First-principles data

LiBa3SbO6 [R-3c]
functional: r2SCAN shifted to the HSE06 gap
n_∞: 1.89
ε_∞: 3.56
refractive index n (λ = 589 nm): 1.92
birefringence in the long-wavelength limit: 0.004
birefringence at 589 nm: 0.005
Abbe no.: 41

hexagonal Na3Bi [P63/mmc]
functional: r2SCAN+rVV10 shifted to the HSE06 gap
n_∞: 3.25
ε_∞: 10.5
refractive index n (λ = 589 nm): 4.12
birefringence in the long-wavelength limit: 0.168
birefringence at 589 nm: 0.683
absorption threshold for vertical transitions at α = 1 μm⁻¹: 0.43 eV

GdNbO4 [I41/a]
functional: r2SCAN shifted to the HSE06 gap
n_∞: 2.11
ε_∞: 4.43
refractive index n (λ = 589 nm): 2.15
birefringence in the long-wavelength limit: 0.076
birefringence at 589 nm: 0.083
Abbe no.: 37

BaSe2O5 [P21/c]
functional: r2SCAN shifted to the HSE06 gap
n_∞: 1.87
ε_∞: 3.50
refractive index n (λ = 589 nm): 1.91
birefringence in the long-wavelength limit: 0.051
birefringence at 589 nm: 0.052
Abbe no.: 34

CaMnO2 [R-3m]
functional: r2SCAN+U shifted to the HSE06 gap
n_∞: 1.94
ε_∞: 3.76
refractive index n (λ = 589 nm): 1.98
birefringence in the long-wavelength limit: 0.013
birefringence at 589 nm: 0.015
Abbe no.: 35

ZnGaAlTe4 [I-4]
functional: r2SCAN+rVV10 shifted to the HSE06 gap
n_∞: 2.83
ε_∞: 8.00
refractive index n (λ = 589 nm): 3.17
birefringence in the long-wavelength limit: 0.008
birefringence at 589 nm: 0.015
absorption threshold for vertical transitions at α = 1 μm⁻¹: 2.61 eV

Li3Rh2PuS6 [C2/m]
functional: r2SCAN shifted to the HSE06 gap
n_∞: 2.99
ε_∞: 8.92
refractive index n (λ = 589 nm): 3.04
birefringence in the long-wavelength limit: 0.431
birefringence at 589 nm: 0.158
absorption threshold for vertical transitions at α = 1 μm⁻¹: 1.80 eV

Cd2MnPaO6 [P-1]
functional: r2SCAN+U shifted to the HSE06 gap
n_∞: 2.10
ε_∞: 4.42
refractive index n (λ = 589 nm): 2.16
birefringence in the long-wavelength limit: 0.116
birefringence at 589 nm: 0.131
Abbe no.: 26

Ra4PbF10 [R-3m]
functional: r2SCAN shifted to the HSE06 gap + SOC
n_∞: 1.59
ε_∞: 2.54
refractive index n (λ = 589 nm): 1.61
birefringence in the long-wavelength limit: 0.002
birefringence at 589 nm: 0.003
Abbe no.: 55

MnPS4 [P-1]
functional: r2SCAN+rVV10 shifted to the HSE06 gap
n_∞: 2.71
ε_∞: 7.37
refractive index n (λ = 589 nm): 3.04
birefringence in the long-wavelength limit: 0.608
birefringence at 589 nm: 1.572
absorption threshold for vertical transitions at α = 1 μm⁻¹: 1.38 eV

BiCrI6 [C2]
functional: r2SCAN+U+rVV10 shifted to the HSE06 gap
n_∞: 2.51
ε_∞: 6.32
refractive index n (λ = 589 nm): 3.04
birefringence in the long-wavelength limit: 0.099
birefringence at 589 nm: 0.136
absorption threshold for vertical transitions at α = 1 μm⁻¹: 2.03 eV

K7Ta(SO4)6 [R-3]
functional: r2SCAN shifted to the HSE06 gap
n_∞: 1.56
ε_∞: 2.43
refractive index n (λ = 589 nm): 1.57
birefringence in the long-wavelength limit: 0.001
birefringence at 589 nm: 0.002
Abbe no.: 49

RbHgF4 [C2/c]
functional: r2SCAN shifted to the HSE06 gap
n_∞: 1.67
ε_∞: 2.80
refractive index n (λ = 589 nm): 1.77
birefringence in the long-wavelength limit: 0.119
birefringence at 589 nm: 0.183
absorption threshold for vertical transitions at α = 1 μm⁻¹: 2.27 eV

Lu2MnO2Se2 [P-4m2]
functional: r2SCAN shifted to the HSE06 gap
n_∞: 2.43
ε_∞: 5.91
refractive index n (λ = 589 nm): 2.57
birefringence in the long-wavelength limit: 0.088
birefringence at 589 nm: 0.122
Abbe no.: 12

SbSCl [Pnma]
functional: r2SCAN+rVV10 shifted to the HSE06 gap
n_∞: 2.69
ε_∞: 7.22
refractive index n (λ = 589 nm): 2.92
birefringence in the long-wavelength limit: 0.353
birefringence at 589 nm: 0.450
absorption threshold for vertical transitions at α = 1 μm⁻¹: 2.73 eV

KPuI6 [R-3]
functional: r2SCAN+rVV10 shifted to the HSE06 gap
n_∞: 2.88
ε_∞: 8.28
refractive index n (λ = 589 nm): 1.78
birefringence in the long-wavelength limit: 0.085
birefringence at 589 nm: 0.287
absorption threshold for vertical transitions at α = 1 μm⁻¹: 0.62 eV

K3Cr(PO4)2 [C2/m]
functional: r2SCAN+U shifted to the HSE06 gap
n_∞: 1.66
ε_∞: 2.77
refractive index n (λ = 589 nm): 1.68
birefringence in the long-wavelength limit: 0.021
birefringence at 589 nm: 0.024
Abbe no.: 52

YScSe3 [Pnma]
functional: r2SCAN shifted to the HSE06 gap
n_∞: 2.79
ε_∞: 7.80
refractive index n (λ = 589 nm): 3.13
birefringence in the long-wavelength limit: 0.078
birefringence at 589 nm: 0.126
absorption threshold for vertical transitions at α = 1 μm⁻¹: 2.52 eV

SrSb2F12 [C2]
functional: r2SCAN+rVV10 shifted to the HSE06 gap
n_∞: 1.44
ε_∞: 2.07
refractive index n (λ = 589 nm): 1.45
birefringence in the long-wavelength limit: 0.005
birefringence at 589 nm: 0.005
Abbe no.: 86

RbEuO2 [R-3m]
functional: r2SCAN shifted to the HSE06 gap
n_∞: 1.83
ε_∞: 3.37
refractive index n (λ = 589 nm): 1.87
birefringence in the long-wavelength limit: 0.116
birefringence at 589 nm: 0.139
Abbe no.: 26

Na2Zn(SeO4)2·2H2O [P-1]
functional: r2SCAN shifted to the HSE06 gap
n_∞: 1.66
ε_∞: 2.76
refractive index n (λ = 589 nm): 1.68
birefringence in the long-wavelength limit: 0.025
birefringence at 589 nm: 0.025
Abbe no.: 55

SrOsCl6 [R-3m]
functional: r2SCAN+rVV10 shifted to the HSE06 gap
n_∞: 2.12
ε_∞: 4.48
refractive index n (λ = 589 nm): 2.28
birefringence in the long-wavelength limit: 0.067
birefringence at 589 nm: 0.049
absorption threshold for vertical transitions at α = 1 μm⁻¹: 1.76 eV

Ba3Ac2PuN6 [C2/m]
functional: r2SCAN shifted to the HSE06 gap
n_∞: 2.92
ε_∞: 8.54
refractive index n (λ = 589 nm): 3.09
birefringence in the long-wavelength limit: 0.145
birefringence at 589 nm: 0.550
absorption threshold for vertical transitions at α = 1 μm⁻¹: 1.01 eV

C8H12N2S2Zn2 [Cmc21]
functional: r2SCAN+rVV10 shifted to the HSE06 gap
n_∞: 1.94
ε_∞: 3.76
refractive index n (λ = 589 nm): 1.99
birefringence in the long-wavelength limit: 0.132
birefringence at 589 nm: 0.146
Abbe no.: 26